DFT results

[rev-vdW-DF2] SiH2Cl2 on clean Pd(111), coverage 0.95 per nm², reacted: split into SiCl2 (on Pd) and 2 × H (on Pd), 2 Si-H bonds opened: min. d(Si–Pd), adsorbate Si to surface Pd = 2.27 Å